DFT results

IrPd7 (Fm-3m), Li substituting for Ir, 1 in 4
functional: r2SCAN meta-GGA
lattice constant a: 7.788 Å
mean distance from the doped site to its 12 nearest neighbours: 2.768 Å
change in volume per atom: -0.001 %

AlB2-type Ga₂Ba (P6/mmm), (112̄0) surface plane, film thickness 17.5 Å
functional: r2SCAN+rVV10
density of states within about 0.2 eV of the Fermi level: 0.742 states/eV per atom

Al₂CuIr₂CrZr₂ (P4̄m2)
functional: r2SCAN meta-GGA
lattice constant a: 4.383 Å
lattice constant c: 6.556 Å

Mg3Zn4O7 (C2/m)
functional: HSE06 hybrid DFT
calculated widest gap near the Fermi level: 4.029 eV
calculated gap between filled and empty levels: 4.029 eV